Calculated properties

| formula | space group | system | method | remark | PL FWHM (0 K, hole capture, initial charge -4) [eV] |
|---|---|---|---|---|---|
| monoclinic hafnium oxide | P21/c | Hf-site Os (OsHf), M_tot = 1 μ_B at q = -3, M_tot = 0 μ_B at q = -4, metastable state at q = -3 | HSE | one charge is never the lowest (negative U); the host also self-traps holes; such values missed their lab check | 0.50 |